First-principles data

AgY2S (Cmcm) | r2SCAN+rVV10 | density: 5.79 g/cm³ | energy above competing phases: 6 meV/atom | cohesive energy: 5.04 eV/atom | states at Fermi level: 0.49 per eV per atom